Relaxed structures from a DFT study of an N vacancy near the interface of HfO2 on GaN(0001)

They can include metastable forms and reference structures, such as a clean host or a free molecule. Learned potentials proposed many of the starting structures, and made any amorphous part.

A periodic cell (Ga75H4Hf36N74O73, charge -3), relaxed in r2SCAN:
262
Lattice="11.4785 0 0 -0.4415 11.47 0 0.3635 -0.1144 23.3649" pbc="T T T"
N 6.71 0.38 0.106
N 8.918 2.517 0.051
N 5.803 3.278 0.067
N 10.87 4.636 0.116
N 4.956 6.288 0.066
N 0.978 10.294 0.071
N 0.532 1.553 0.175
N 2.628 3.795 0.212
N 10.1 7.877 0.161
N 6.945 8.606 0.234
N 4.185 9.325 0.221
N 7.996 5.586 0.279
N 3.669 0.884 0.386
Ga 0.632 8.295 0.445
N 9.29 10.884 0.355
Ga 1.293 5.303 0.555
Ga 4.382 4.504 0.684
Ga 2.778 10.507 0.74
Ga 8.457 0.796 0.793
Ga 10.7 2.858 0.794
Ga 7.557 3.734 0.753
Ga 9.826 6.085 0.805
Ga 3.385 7.511 0.796
Ga 8.74 9.05 0.754
Ga 5.822 10.061 0.847
Ga 5.38 1.559 0.882
Ga 2.231 2.086 0.913
Ga 6.617 6.818 0.936
Ga -0.369 11.331 0.966
N 0.512 8.335 2.628
N 4.454 4.525 2.71
N 1.352 5.282 2.66
N 8.456 0.727 2.775
N 5.366 1.495 2.825
N 10.666 2.956 2.781
N 7.572 3.773 2.751
N 9.769 6.058 2.774
N 3.586 7.57 2.788
N 8.856 9.107 2.761
N 5.817 9.94 2.819
N 2.718 10.614 2.757
N 2.252 2.189 2.855
N 6.664 6.816 2.855
N -0.391 11.366 2.878
Ga 2.676 4.026 3.321
Ga 11.102 4.768 3.345
Ga 1.791 7.058 3.322
Ga 10.235 7.861 3.32
Ga 6.702 0.232 3.436
Ga 3.597 0.919 3.405
Ga 8.896 2.502 3.404
Ga 5.792 3.294 3.383
Ga 8.018 5.549 3.412
Ga 4.878 6.293 3.395
Ga 7.112 8.624 3.417
Ga 4.045 9.356 3.368
Ga 0.967 10.067 3.37
Ga 9.297 10.874 3.414
Ga 0.486 1.697 3.453
N 2.696 4.033 5.326
N 11.09 4.783 5.347
N 1.804 7.076 5.332
N 10.211 7.854 5.334
N 6.697 0.207 5.388
N 3.596 0.952 5.368
N 0.483 1.724 5.405
N 8.892 2.496 5.381
N 5.801 3.276 5.353
N 8.008 5.559 5.379
N 4.905 6.318 5.366
N 7.121 8.614 5.386
N 4.038 9.369 5.355
N 0.941 10.12 5.359
N 9.316 10.896 5.379
Ga 8.457 0.708 6.017
Ga 5.364 1.48 5.968
Ga 2.267 2.243 5.954
Ga 10.654 3.018 6.018
Ga 7.568 3.776 5.992
Ga 4.46 4.539 5.965
Ga 1.372 5.3 5.974
Ga 9.782 6.074 5.982
Ga 6.67 6.833 5.999
Ga 3.569 7.591 5.968
Ga 0.488 8.342 5.989
Ga 8.89 9.113 6.01
Ga 5.794 9.887 5.995
Ga 2.708 10.633 5.975
Ga 11.09 11.397 5.988
N 5.376 1.473 7.917
N 2.268 2.25 7.913
N 4.478 4.547 7.923
N 3.569 7.602 7.948
N 2.703 10.65 7.934
N 8.459 0.702 7.977
N 10.659 3.028 8.005
N 7.578 3.777 7.952
N 1.371 5.309 7.963
N 9.77 6.078 7.966
N 6.67 6.848 7.972
N 0.477 8.358 7.968
N 8.889 9.133 7.984
N 5.792 9.892 7.954
N 11.084 11.429 7.954
Ga 3.603 0.977 8.522
Ga 5.798 3.258 8.533
Ga 2.718 4.026 8.538
Ga 6.684 0.196 8.594
Ga 0.523 1.731 8.588
Ga 8.883 2.483 8.592
Ga 11.088 4.827 8.636
Ga 8 5.571 8.588
Ga 4.893 6.332 8.583
Ga 1.81 7.097 8.597
Ga 10.189 7.855 8.644
Ga 7.118 8.642 8.627
Ga 4.03 9.386 8.586
Ga 0.93 10.157 8.562
Ga 9.343 10.908 8.651
N 3.625 0.992 10.446
N 6.693 0.195 10.545
N 5.809 3.248 10.461
N 2.757 4.022 10.479
N 7.977 5.571 10.545
N 4.019 9.405 10.542
N 0.923 10.185 10.501
N 0.552 1.754 10.564
N 8.88 2.467 10.563
N 4.87 6.345 10.553
N 1.789 7.105 10.585
N 10.175 7.86 10.612
N 7.108 8.672 10.58
N 9.361 10.928 10.623
N 11.096 4.846 10.659
Ga 2.358 2.251 11.13
Ga 10.66 3.015 11.084
Ga 7.541 3.767 11.083
Ga 4.518 4.52 11.129
Ga 1.466 5.266 11.146
Ga 6.66 6.886 11.131
Ga 0.457 8.437 11.128
Ga 2.697 10.706 11.093
Ga 8.427 0.662 11.223
Ga 5.375 1.484 11.15
Ga 3.558 7.647 11.197
Ga 11.57 -0.028 11.271
Ga 9.691 6.105 11.336
Ga 5.758 9.932 11.274
Ga 8.868 9.146 11.352
O 5.31 1.32 12.945
O 10.579 2.81 12.932
O 7.534 3.68 12.95
O 4.82 4.255 12.945
O 2.081 5.274 12.942
H 8.855 9.218 12.899
O 2.503 11.027 12.871
O 2.5 2.38 13.014
O 6.44 6.932 12.968
O 0.611 8.631 12.996
O 0.323 0.103 13.125
O 9.252 6.211 13.12
O 3.394 7.878 13.068
O 5.61 9.922 13.123
O 8.283 0.63 13.15
Hf 1.53 7.049 13.888
Hf 0.69 1.972 14.011
Hf 8.828 2.48 13.984
Hf 6.476 5.142 14.095
Hf 3.889 0.879 14.177
Hf 5.183 8.103 14.152
Hf 3.388 4.386 14.372
Hf 1.235 10.211 14.358
O 4.728 6.087 14.597
O 11.451 6.007 14.717
Hf 6.918 11.13 14.772
O 6.886 9.033 14.966
O 1.829 0.809 15.148
O 8.974 4.11 15.125
Hf 9.448 6.177 15.075
O 1.517 3.472 15.177
O 3.079 10.513 15.188
O 10.479 1.84 15.366
O 2.43 5.93 15.428
O 1.533 8.299 15.446
O 5.554 0.487 15.527
O 3.95 2.591 15.479
O 7.78 1.722 15.602
O 7.446 6.335 15.585
O 6.031 4.115 15.733
O -0.146 10.133 15.82
O 8.604 10.752 15.895
O 4.381 8.483 16.062
O 9.697 7.938 16.267
Hf 0.724 4.975 16.391
Hf 10.796 0.214 16.704
Hf 5.951 2.303 16.744
Hf 7.861 8.882 16.683
O 10.05 5.226 16.925
Hf 3.072 7.24 16.897
Hf 4.215 10.503 16.865
Hf 9.369 3.154 17.021
Hf 2.496 2.311 17.121
O 6.279 10.29 17.063
O 4.636 5.86 17.241
Hf 0.01 8.633 17.268
O 11.52 3.423 17.445
O 2.412 4.444 17.461
Hf 6.607 5.522 17.455
O 0.916 1.103 17.61
O 7.503 3.533 17.624
O 0.663 6.644 17.574
O 3.62 0.643 17.68
O 2.052 9.012 17.8
O 6.877 7.578 17.899
O 9.823 1.431 18.064
O 4.47 2.993 18.135
O 10.631 10.25 18.23
O 6.122 0.971 18.329
O 8.166 9.659 18.694
O 4.452 9.87 18.802
Hf 10.363 5.8 18.893
O 8.406 5.903 18.855
O 3.239 6.967 18.894
Hf 3.71 4.95 18.971
O 10.33 7.802 19.132
Hf 11.608 2.298 19.205
Hf 6.357 10.651 19.196
O 2.229 2.604 19.26
O 5.808 5.076 19.303
O 10.134 3.787 19.491
Hf 4.349 1.352 19.627
Hf 7.882 7.705 19.75
Hf 2.866 8.942 19.677
Hf 9.637 10.543 19.988
O 11.363 0.668 20.382
O 1.904 5.181 20.419
O 2.34 10.731 20.381
O 8.358 0.229 20.456
O 6.365 8.967 20.469
O 5.704 2.587 20.605
O 1.247 7.906 20.568
O 5.713 0.161 20.741
O 4.106 4.557 21.103
O 10.261 5.919 21.053
O 9.016 8.824 21.055
O 0.326 3.061 21.202
Hf 6.179 4.536 21.189
O 6.97 6.539 21.206
O 3.884 7.947 21.208
O 8.004 3.497 21.277
O 11.161 9.948 21.273
O 3.022 1.58 21.358
Hf 10.866 7.927 21.415
Hf 7.123 1.436 21.544
Hf 2.319 3.482 21.542
Hf 1.474 0.004 21.637
Hf 10.045 3.956 21.644
Hf 2.37 6.693 21.742
Hf 5.706 8.025 22.11
H 4.001 0.901 22.735
H 8.25 5.723 22.658
H 9.755 10.758 22.709

A periodic cell (Ga75H4Hf36N74O73, charge -4, net moment 1 μB), relaxed in r2SCAN:
262
Lattice="11.4785 0 0 -0.4415 11.47 0 0.3635 -0.1144 23.3649" pbc="T T T"
N 6.706 0.371 0.106
N 8.914 2.507 0.055
N 5.8 3.267 0.063
N 10.867 4.628 0.119
N 4.953 6.281 0.066
N 0.972 10.287 0.074
N 0.528 1.546 0.179
N 2.626 3.787 0.206
N 10.092 7.867 0.161
N 6.94 8.597 0.237
N 4.181 9.318 0.216
N 7.99 5.577 0.283
N 3.665 0.877 0.386
Ga 0.625 8.288 0.446
N 9.287 10.876 0.354
Ga 1.288 5.293 0.555
Ga 4.38 4.496 0.679
Ga 2.773 10.5 0.739
Ga 8.453 0.787 0.795
Ga 10.696 2.851 0.797
Ga 7.552 3.725 0.752
Ga 9.82 6.077 0.806
Ga 3.381 7.504 0.795
Ga 8.735 9.042 0.753
Ga 5.816 10.052 0.847
Ga 5.376 1.55 0.881
Ga 2.228 2.08 0.912
Ga 6.612 6.81 0.939
Ga -0.373 11.325 0.968
N 0.507 8.328 2.626
N 7.565 3.766 2.75
N 4.449 4.519 2.706
N 1.347 5.275 2.658
N 8.451 0.72 2.776
N 5.36 1.49 2.825
N 10.661 2.949 2.783
N 9.763 6.051 2.774
N 3.582 7.564 2.787
N 8.851 9.101 2.76
N 5.812 9.934 2.819
N 2.713 10.609 2.756
N 2.248 2.184 2.853
N 6.658 6.809 2.856
N 11.083 11.36 2.878
Ga 2.671 4.02 3.324
Ga 11.097 4.763 3.347
Ga 1.786 7.051 3.324
Ga 10.23 7.854 3.322
Ga 6.696 0.228 3.438
Ga 3.591 0.915 3.411
Ga 8.889 2.496 3.406
Ga 5.784 3.29 3.388
Ga 8.013 5.542 3.415
Ga 4.872 6.285 3.398
Ga 7.108 8.617 3.42
Ga 4.039 9.351 3.37
Ga 0.962 10.06 3.372
Ga 9.293 10.868 3.416
Ga 0.484 1.691 3.456
N 2.689 4.029 5.322
N 11.085 4.779 5.343
N 1.8 7.071 5.329
N 10.207 7.849 5.329
N 6.69 0.206 5.387
N 3.588 0.95 5.372
N 0.482 1.718 5.405
N 8.882 2.493 5.379
N 5.79 3.275 5.356
N 8.001 5.553 5.379
N 4.901 6.31 5.366
N 7.117 8.609 5.387
N 4.034 9.367 5.352
N 0.936 10.113 5.356
N 9.312 10.891 5.378
Ga 8.453 0.704 6.019
Ga 5.357 1.48 5.975
Ga 2.261 2.247 5.971
Ga 10.648 3.012 6.016
Ga 7.558 3.772 6.002
Ga 4.446 4.535 5.981
Ga 1.367 5.295 5.982
Ga 9.777 6.07 5.985
Ga 6.663 6.827 6.006
Ga 3.566 7.587 5.97
Ga 0.483 8.336 5.995
Ga 8.889 9.106 6.016
Ga 5.789 9.884 5.996
Ga 2.701 10.629 5.981
Ga 11.087 11.391 5.992
N 5.368 1.478 7.92
N 2.262 2.262 7.929
N 4.454 4.547 7.936
N 3.574 7.603 7.938
N 5.79 9.895 7.949
N 2.695 10.648 7.935
N 8.456 0.697 7.973
N 10.652 3.018 7.988
N 7.564 3.775 7.96
N 1.361 5.308 7.956
N 9.765 6.077 7.959
N 6.665 6.844 7.975
N 0.471 8.351 7.964
N 8.89 9.127 7.985
N 11.083 11.42 7.951
Ga 3.594 0.976 8.527
Ga 6.679 0.201 8.591
Ga 0.513 1.725 8.589
Ga 8.88 2.481 8.588
Ga 5.775 3.266 8.553
Ga 2.693 4.046 8.598
Ga 11.081 4.82 8.644
Ga 8.003 5.572 8.598
Ga 4.886 6.328 8.597
Ga 1.814 7.091 8.601
Ga 7.117 8.643 8.624
Ga 4.028 9.385 8.587
Ga 0.923 10.144 8.578
Ga 10.191 7.844 8.661
Ga 9.343 10.903 8.654
N 3.614 0.992 10.446
N 6.688 0.21 10.536
N 5.772 3.269 10.48
N 2.704 4.065 10.543
N 4.032 9.422 10.539
N 0.914 10.166 10.511
N 0.538 1.737 10.555
N 8.87 2.46 10.553
N 11.057 4.821 10.629
N 7.981 5.576 10.55
N 4.873 6.347 10.56
N 1.826 7.126 10.554
N 10.175 7.849 10.629
N 7.109 8.681 10.572
N 9.361 10.924 10.623
Ga 5.361 1.494 11.149
Ga 2.339 2.263 11.116
Ga 10.655 3.006 11.077
Ga 7.528 3.766 11.06
Ga 6.662 6.89 11.115
Ga 2.686 10.7 11.091
Ga 8.426 0.665 11.206
Ga 4.474 4.545 11.213
Ga 3.571 7.658 11.19
Ga 0.473 8.395 11.166
Ga 11.574 -0.039 11.289
Ga 1.395 5.343 11.326
Ga 8.872 9.141 11.348
Ga 5.767 9.948 11.265
Ga 9.713 6.087 11.383
O 5.317 1.323 12.944
O 10.613 2.801 12.935
O 7.589 3.661 12.917
H 8.851 9.216 12.897
O 2.533 10.964 12.882
O 2.5 2.249 12.984
O 4.961 4.311 13.002
O 6.452 6.964 12.951
O 0.662 8.637 13.016
O 0.335 0.095 13.143
O 8.304 0.635 13.135
O 2.436 5.237 13.05
O 3.425 7.904 13.063
O 5.67 9.974 13.119
O 9.136 6.156 13.162
Hf 1.565 6.947 13.826
Hf 0.749 1.98 14.012
Hf 8.86 2.473 13.969
Hf 6.656 5.192 14.054
Hf 5.186 8.134 14.145
Hf 3.884 0.855 14.154
Hf 1.249 10.158 14.363
Hf 3.673 4.481 14.573
O 11.474 5.93 14.714
O 4.862 6.186 14.663
Hf 6.929 11.124 14.727
O 6.897 9.033 14.964
O 8.895 4.127 15.104
Hf 9.499 6.174 15.105
O 1.831 0.798 15.179
O 1.598 3.442 15.214
O 3.087 10.508 15.209
O 10.47 1.872 15.385
O 1.505 8.258 15.45
O 5.582 0.459 15.506
O 3.998 2.521 15.521
O 2.463 5.946 15.478
O 7.783 1.727 15.588
O 5.938 4.129 15.626
O 7.495 6.35 15.638
O 11.327 10.127 15.814
O 8.606 10.745 15.886
O 4.395 8.513 16.075
O 9.708 7.933 16.273
Hf 0.762 4.943 16.391
Hf 10.793 0.209 16.687
Hf 5.944 2.301 16.697
Hf 7.856 8.875 16.682
O 10.049 5.182 16.915
Hf 3.064 7.298 16.884
Hf 4.242 10.529 16.871
Hf 9.357 3.136 16.992
Hf 2.484 2.279 17.098
O 6.298 10.265 17.088
O 4.613 5.837 17.226
Hf 0.013 8.626 17.246
Hf 6.591 5.541 17.437
O 11.523 3.41 17.451
O 2.426 4.401 17.474
O 0.902 1.085 17.621
O 7.467 3.555 17.555
O 0.62 6.615 17.595
O 3.597 0.62 17.701
O 2.029 9.006 17.812
O 6.862 7.58 17.916
O 9.81 1.429 18.056
O 4.483 2.986 18.134
O 10.626 10.239 18.22
O 6.089 0.938 18.283
O 8.172 9.644 18.702
O 8.406 5.894 18.835
O 4.449 9.853 18.805
Hf 10.369 5.787 18.88
O 3.238 6.969 18.88
Hf 3.71 4.955 18.963
Hf 11.608 2.288 19.201
O 10.294 7.788 19.157
Hf 6.357 10.635 19.198
O 2.231 2.576 19.266
O 5.81 5.09 19.295
O 10.137 3.782 19.499
Hf 4.35 1.369 19.6
Hf 7.901 7.693 19.745
Hf 2.866 8.931 19.68
Hf 9.64 10.531 19.982
O 8.359 0.225 20.449
O 11.356 0.661 20.385
O 1.916 5.175 20.42
O 2.33 10.703 20.4
O 6.37 8.959 20.473
O 5.735 2.586 20.575
O 1.24 7.889 20.568
O 5.716 0.167 20.729
O 4.118 4.53 21.093
O 10.265 5.907 21.053
O 9.009 8.828 21.072
O 0.334 3.053 21.204
Hf 6.187 4.529 21.17
O 6.981 6.531 21.207
O 3.883 7.929 21.209
O 8.013 3.495 21.28
O 11.163 9.938 21.269
O 3.033 1.564 21.359
Hf 10.857 7.918 21.412
Hf 7.126 1.428 21.538
Hf 2.328 3.465 21.529
Hf 1.469 -0.004 21.637
Hf 10.051 3.95 21.64
Hf 2.362 6.687 21.747
Hf 5.71 8.014 22.106
H 3.995 0.895 22.734
H 8.242 5.712 22.661
H 9.75 10.748 22.707

A periodic cell (Ga75H4Hf36N74O73, charge +2, net moment 1 μB), relaxed in r2SCAN:
262
Lattice="11.4785 0 0 -0.4415 11.47 0 0.3635 -0.1144 23.3649" pbc="T T T"
N 6.745 0.473 0.049
N 10.306 7.925 0.041
N 0.99 10.359 0.022
N 0.643 1.805 0.119
N 8.986 2.703 0.127
N 5.793 3.496 0.083
N 2.616 4.116 0.118
N 11.121 4.792 0.075
N 8.073 5.678 0.215
N 4.912 6.499 0.197
O 1.912 7.062 0.21
N 7.03 8.683 0.153
N 4.194 9.434 0.159
N 9.367 11.027 0.229
N 3.683 1.081 0.258
Ga 4.438 4.684 0.748
Ga 0.538 8.568 0.708
Ga 8.849 9.155 0.659
Ga 2.823 10.679 0.699
Ga 8.504 0.931 0.771
Ga 5.426 1.725 0.823
Ga 7.547 3.863 0.812
Ga 9.898 6.153 0.777
Ga 5.872 10.128 0.811
Ga 0.131 0.079 0.891
Ga 10.728 3.045 0.869
Ga 1.307 5.293 0.921
Ga 2.338 2.295 0.958
Ga 6.702 6.925 0.959
Ga 3.662 7.763 0.966
N 8.5 0.83 2.722
N 4.476 4.649 2.737
N 9.82 6.154 2.732
N 0.546 8.467 2.674
N 8.92 9.207 2.662
N 2.757 10.748 2.696
N 0.102 0.043 2.792
N 5.407 1.605 2.756
N 2.312 2.335 2.845
N 10.714 3.087 2.805
N 7.603 3.88 2.761
N 1.396 5.401 2.816
N 6.713 6.92 2.849
N 5.856 10.034 2.764
N 3.608 7.702 2.854
Ga 6.742 0.333 3.402
Ga 3.654 1.036 3.407
Ga 8.928 2.595 3.415
Ga 5.823 3.393 3.399
Ga 2.748 4.135 3.448
Ga 8.064 5.649 3.432
Ga 4.933 6.403 3.447
Ga 1.828 7.199 3.43
Ga 10.246 7.956 3.356
Ga 7.172 8.739 3.397
Ga 4.086 9.512 3.409
Ga 1.008 10.229 3.389
Ga 9.351 10.979 3.372
Ga 0.535 1.817 3.468
Ga 11.109 4.88 3.453
N 6.733 0.286 5.345
N 3.632 1.035 5.348
N 5.833 3.353 5.347
N 10.244 7.93 5.326
N 7.164 8.7 5.349
N 0.979 10.212 5.344
N 9.364 10.973 5.329
N 0.53 1.807 5.396
N 8.933 2.571 5.369
N 2.735 4.112 5.384
N 11.121 4.867 5.393
N 8.049 5.639 5.376
N 4.943 6.404 5.383
N 1.839 7.166 5.374
N 4.072 9.463 5.357
Ga 11.565 0.01 5.99
Ga 8.494 0.776 5.995
Ga 5.403 1.552 5.964
Ga 2.308 2.31 5.992
Ga 10.69 3.084 6.039
Ga 7.605 3.847 5.991
Ga 4.51 4.619 6.001
Ga 1.407 5.382 6.026
Ga 9.809 6.158 6.019
Ga 6.713 6.921 6.002
Ga 3.612 7.68 6.001
Ga 0.515 8.436 6.009
Ga 8.924 9.197 6.002
Ga 5.84 9.968 5.989
Ga 2.743 10.722 5.996
N 11.564 0.009 7.945
N 5.403 1.516 7.9
N 2.305 2.293 7.936
N 7.609 3.822 7.944
N 4.51 4.598 7.94
N 5.825 9.935 7.939
N 2.733 10.702 7.943
N 8.493 0.746 7.951
N 10.701 3.071 8.011
N 1.407 5.358 7.987
N 9.803 6.132 7.978
N 6.699 6.903 7.961
N 3.599 7.652 7.961
N 0.506 8.409 7.969
N 8.917 9.181 7.962
Ga 3.643 1.022 8.538
Ga 5.825 3.295 8.518
Ga 6.712 0.24 8.562
Ga 0.561 1.77 8.6
Ga 8.921 2.525 8.566
Ga 2.752 4.071 8.555
Ga 11.12 4.873 8.64
Ga 8.024 5.623 8.566
Ga 4.928 6.382 8.589
Ga 1.839 7.146 8.607
Ga 10.217 7.912 8.644
Ga 7.152 8.686 8.62
Ga 4.064 9.432 8.583
Ga 0.959 10.2 8.566
Ga 9.379 10.947 8.62
N 5.824 3.257 10.445
N 6.713 0.208 10.51
N 3.664 1.009 10.469
N 2.784 4.037 10.501
N 7.995 5.597 10.515
N 4.041 9.417 10.544
N 0.947 10.188 10.509
N 0.592 1.764 10.591
N 8.921 2.487 10.551
N 4.893 6.362 10.561
N 1.812 7.114 10.599
N 10.2 7.891 10.61
N 7.136 8.681 10.579
N 9.401 10.932 10.587
N 11.127 4.865 10.66
Ga 7.564 3.792 10.991
Ga 8.461 0.663 11.113
Ga 5.42 1.497 11.149
Ga 2.398 2.268 11.136
Ga 10.702 3.038 11.063
Ga 4.549 4.535 11.115
Ga 1.491 5.279 11.148
Ga 6.683 6.896 11.129
Ga 0.483 8.437 11.136
Ga 2.719 10.716 11.065
Ga 11.592 -0.028 11.247
Ga 3.574 7.658 11.182
Ga 5.786 9.939 11.227
Ga 9.716 6.125 11.273
Ga 8.89 9.167 11.34
O 10.624 2.803 12.933
O 7.492 3.636 12.855
O 4.826 4.196 12.95
H 8.837 9.276 12.897
O 2.485 11 12.859
O 8.325 0.573 13.044
O 5.389 1.251 12.962
O 2.102 5.213 12.988
O 9.239 6.222 13.046
O 6.397 6.842 12.977
O 0.634 8.558 13.029
O 0.332 0.048 13.141
O 2.549 2.343 13.064
O 3.37 7.834 13.083
O 5.65 9.906 13.091
Hf 8.81 2.443 13.785
Hf 1.53 6.969 13.932
Hf 0.713 1.892 13.969
Hf 3.932 0.768 14.129
Hf 6.481 5.056 14.056
Hf 5.102 7.958 14.165
Hf 1.228 10.138 14.329
Hf 3.392 4.296 14.357
Hf 6.876 10.974 14.5
O 4.708 5.994 14.631
O 11.439 5.9 14.694
O 6.784 8.93 14.925
O 8.82 4.075 14.972
Hf 9.424 6.158 14.969
O 3.082 10.39 15.141
O 1.828 0.748 15.209
O 1.514 3.322 15.257
O 7.754 1.661 15.443
O 10.452 1.818 15.357
O 5.607 0.272 15.468
O 4.033 2.414 15.535
O 2.411 5.793 15.51
O 1.464 8.195 15.529
O 7.413 6.295 15.584
O 5.963 4.026 15.729
O 11.308 10.082 15.775
O 8.528 10.635 15.822
O 4.261 8.311 16.126
O 9.653 7.874 16.196
Hf 0.677 4.843 16.376
Hf 6.095 2.099 16.545
Hf 10.621 0.064 16.563
Hf 7.749 8.668 16.616
Hf 9.299 3.108 16.778
O 9.951 5.157 16.751
Hf 4.202 10.332 16.822
Hf 2.481 2.075 16.99
Hf 2.939 7.097 17.019
O 6.238 10.07 17.116
Hf -0.049 8.505 17.189
O 4.51 5.695 17.335
Hf 6.549 5.364 17.379
O 7.499 3.345 17.49
O 0.667 6.494 17.53
O 2.25 4.132 17.574
O 3.455 0.337 17.669
O 0.797 1.265 17.75
O 11.245 3.611 17.767
O 6.772 7.395 17.898
O 9.641 1.328 17.953
O 1.911 8.809 17.964
O 10.584 10.179 18.128
O 5.965 0.847 18.242
O 3.86 2.631 18.546
O 8.182 9.404 18.613
O 8.329 5.707 18.717
Hf 10.288 5.483 18.786
O 4.362 9.685 18.805
Hf 3.718 4.688 18.946
O 5.818 4.507 19.114
O 3.096 6.736 19.085
O 10.328 7.555 19.053
Hf 6.354 10.411 19.12
Hf 11.07 2.085 19.171
Hf 4.255 0.914 19.588
O 9.735 3.634 19.589
Hf 7.9 7.477 19.667
Hf 2.826 8.774 19.757
Hf 9.606 10.289 19.891
O 8.322 0.003 20.314
O 11.175 0.476 20.435
O 6.408 8.773 20.365
O 2.507 10.672 20.436
O 1.911 4.673 20.533
O 5.272 11.335 20.678
O 5.423 2.307 20.82
O 2.484 1.622 20.872
O 1.362 7.541 20.915
O 11.362 9.664 20.897
O 4.294 5.007 21.042
O 10.135 5.786 20.978
O 9.044 8.646 21.006
Hf 6.147 4.242 21.068
O 11.389 2.862 21.163
O 7.886 3.12 21.247
O 6.929 6.336 21.156
Hf 10.861 7.701 21.252
O 3.948 7.851 21.252
Hf 7.057 1.153 21.422
Hf 0.957 11.277 21.461
Hf 9.756 3.866 21.638
Hf 2.776 6.249 21.565
Hf 1.739 3.17 21.841
Hf 5.811 7.957 22.061
H 4.045 1.089 22.611
H 8.235 5.824 22.606
H 9.748 11 22.578
